DFT results

amorphous In-Zn mixed oxide with a molar In-to-Zn ratio of 1:2, In atom (with a share of the trapped electrons; neighbours O at 2.18, 2.20, 2.28 and 2.43 Å; nearest metal Zn at 2.93 Å; 1.95 Å from the defect) at an O vacancy (charge 0; the missing O was bonded to 1 In and 3 Zn; nearest metals In at 1.9 Å, Zn at 2.0 Å, Zn at 2.5 Å, Zn at 2.6 Å and Zn at 3.3 Å)
functional: r²SCAN ΔSCF
remark: not checked against measurements; a learned potential made the glass; the structure isn't a minimum in HSE06; includes a lasting rearrangement of the glass
In 3d XPS binding energy shift vs. the mean over In atoms in the defect-free film: -0.29 eV

low-density amorphous InGaZnO4 (5.24 g/cm³), In atom (neighbours O at 2.09, 2.11, 2.19, 2.23 and 2.36 Å; nearest metal Ga at 2.90 Å; 2.26 Å from the defect) at an O vacancy (charge +2; the missing O was bonded to 1 In, 1 Ga and 2 Zn; nearest metals In at 2.3 Å, Zn at 2.4 Å, Zn at 2.5 Å, Ga at 2.8 Å and Zn at 3.4 Å)
functional: LAK ΔSCF on r²SCAN geometries
remark: not checked against measurements; a learned potential made the glass; without the cell's charged background, about 0.2 eV higher per unit of positive charge
In 3d XPS binding energy shift vs. the mean over In atoms in the defect-free film: 0.86 eV

amorphous In-Ga-Zn oxide (In:Ga:Zn = 3:1:2), In atom (with a share of the trapped electrons; neighbours O at 2.14, 2.15, 2.19, 2.25 and 2.41 Å; nearest metal In at 2.85 Å; 1.7 Å from the defect) at an O vacancy (charge 0; the missing O was bonded to 2 In, 1 Ga and 1 Zn; nearest metals In at 1.5 Å, In at 1.7 Å, Ga at 2.3 Å, Zn at 2.9 Å and Ga at 3.4 Å)
functional: HSE06 ΔSCF on r²SCAN geometries
remark: not checked against measurements; a learned potential made the glass; includes a lasting rearrangement of the glass
In 3d XPS binding energy shift vs. the mean over In atoms in the defect-free film: -0.35 eV

amorphous In-Ga-Zn oxide (In:Ga:Zn = 2:1:1), In atom (with a share of the trapped electrons; neighbours O at 2.16, 2.21, 2.22 and 2.34 Å; nearest metal In at 2.83 Å; 3.59 Å from the defect) at interstitial H (charge -1; as a hydroxyl; nearest metals Zn at 2.3 Å, In at 2.6 Å, In at 2.7 Å, In at 3.0 Å and In at 3.0 Å)
functional: HSE06 ΔSCF on r²SCAN geometries
remark: not checked against measurements; a learned potential made the glass; it may ionize in a larger cell; metals trap two of the electrons, and in HSE06 such forms are almost never as stable as charge +1; without the cell's charged background, about 0.2 eV higher per unit of positive charge
In 3d XPS binding energy shift vs. the mean over In atoms in the defect-free film: -0.74 eV

bixbyite In2O3 in No. 206, Ga_In–O_i, charge 0, on the In site with 6 O at 2.13 to 2.23 Å, atom: In with 7 O at 2.15 to 2.27 Å, 2.3 Å from the defect
functional: r²SCAN ΔSCF
remark: such values missed their lab check, which had only other elements
indium 3d core-electron binding energy minus its value at the same site in the defect-free lattice: 0.02 eV
ΔE_B(In 3d) relative to the perfect-crystal In site average: 0.03 eV
initial-state term of ΔE_B(In 3d) (defective minus perfect crystal, same site): -0.03 eV
core-hole screening component of the indium 3d XPS chemical shift vs. the same crystallographic site in the defect-free crystal: 0.05 eV

amorphous In-Ga-Zn oxide (In:Ga:Zn = 1:1:2), nearest metal to an H on metal at an O vacancy holding two H (charge 0)
functional: r²SCAN ΔSCF
remark: not checked against measurements; a learned potential made the glass; some sites include a lasting rearrangement of the glass
In 3d core-level shift (CLS) averaged over 5 In sites and referenced to the mean In binding energy in the defect-free film: 0.27 eV
ΔE_B(In 3d) relative to the In average in the defect-free film (minimum of 5 In sites): 0.12 eV
In 3d BE shift vs. the defect-free film's In mean (highest of 5 sites occupied by In): 0.59 eV
1-standard-deviation spread of the In 3d XPS chemical shift over the 5 sites at which that atom is indium: 0.19 eV
Zn 2p core-level shift (CLS) averaged over 4 Zn sites and referenced to the mean Zn binding energy in the defect-free film: 0.02 eV
ΔE_B(Zn 2p) relative to the Zn average in the defect-free film (minimum of 4 Zn sites): -0.56 eV

amorphous In-Ga mixed oxide with a molar In-to-Ga ratio of 3:1, In atom (with a share of the trapped electrons; neighbours O at 2.12, 2.22, 2.24, 2.27 and 2.61 Å; nearest metal In at 2.79 Å; 5.37 Å from the defect) at an O vacancy holding one H (charge -1; as H on metal; the missing O was bonded to 3 In and 1 Ga; nearest metals Ga at 1.6 Å, In at 2.3 Å, In at 2.6 Å, In at 3.0 Å and In at 3.6 Å)
functional: r²SCAN ΔSCF
remark: not checked against measurements; a learned potential made the glass; it may ionize in a larger cell; metals trap two of the electrons, and in HSE06 such forms are almost never as stable as charge +1; without the cell's charged background, about 0.2 eV higher per unit of positive charge
In 3d XPS binding energy shift vs. the mean over In atoms in the defect-free film: -0.45 eV

amorphous InGaZnO_x (In/Ga/Zn molar ratio 1/2/1), In atom (neighbours O at 2.06, 2.12, 2.18, 2.31 and 2.63 Å; H at 1.76 Å; nearest metal Ga at 3.12 Å; 1.76 Å from the defect) at an O vacancy holding two H (charge +2; as one H on metal and a hydroxyl; the missing O was bonded to 2 In, 1 Ga and 1 Zn; nearest metals Zn at 2.0 Å, Ga at 2.1 Å, In at 2.5 Å, In at 2.9 Å and Ga at 3.2 Å)
functional: r²SCAN ΔSCF
remark: not checked against measurements; a learned potential made the glass; without the cell's charged background, about 0.2 eV higher per unit of positive charge
In 3d XPS binding energy shift vs. the mean over In atoms in the defect-free film: 0.09 eV

amorphous In-Zn mixed oxide with a molar In-to-Zn ratio of 5:1, In atom (with a share of the trapped electrons; neighbours O at 2.09, 2.13, 2.24, 2.30 and 2.48 Å; nearest metal In at 2.82 Å; 5.06 Å from the defect) at interstitial H (charge -1; as a hydroxyl; nearest metals In at 2.4 Å, In at 2.6 Å, In at 2.6 Å, In at 2.9 Å and In at 3.0 Å)
functional: r²SCAN ΔSCF
remark: not checked against measurements; a learned potential made the glass; it may ionize in a larger cell; metals trap two of the electrons, and in HSE06 such forms are almost never as stable as charge +1; includes a lasting rearrangement of the glass; without the cell's charged background, about 0.2 eV higher per unit of positive charge
In 3d XPS binding energy shift vs. the mean over In atoms in the defect-free film: -0.43 eV

amorphous InGaZnO_x (In/Ga/Zn molar ratio 10/1/1), metal with a share of the trapped electrons at an O vacancy holding one H (charge -1; with two electrons trapped on metals)
functional: HSE06 ΔSCF on r²SCAN geometries
remark: not checked against measurements; a learned potential made the glass; without the cell's charged background, about 0.2 eV higher per unit of positive charge; most sites may ionize in a larger cell; some sites include a lasting rearrangement of the glass; most sites are probably less stable than at charge +1
In 3d core-level shift (CLS) averaged over 11 In sites and referenced to the mean In binding energy in the defect-free film: -0.48 eV
ΔE_B(In 3d) relative to the In average in the defect-free film (minimum of 11 In sites): -1.24 eV
In 3d BE shift vs. the defect-free film's In mean (highest of 11 sites occupied by In): -0.07 eV
average In 3d binding energy shift of the 3 In atoms coordinated by 3 O, with respect to the In average in the defect-free film: -0.52 eV
average In 3d binding energy shift of the 6 In atoms coordinated by 4 O, with respect to the In average in the defect-free film: -0.57 eV

amorphous In-Zn oxide (In:Zn = 1:5), In atom (neighbours O at 2.07, 2.10, 2.12, 2.13 and 2.15 Å; nearest metal Zn at 3.04 Å), defect-free, quenched sample 2
functional: LAK ΔSCF on r²SCAN geometries
remark: not checked against measurements; a learned potential made the glass
In 3d XPS binding energy shift vs. the mean over In atoms in the defect-free film: -0.16 eV